DFT results

crystal & method & d$_{min}$(C–W), adsorbate C to surface W [Å] & d$_{min}$(H–W), adsorbate H to surface W [Å] & longest intra-adsorbate C-C bond length [Å] & r(C–H) within the adsorbate [Å] \\
\hline
CpH(ads) on W(110) & rev-vdW-DF2 & 2.21 & 2.10 & 1.52 & 1.15 \\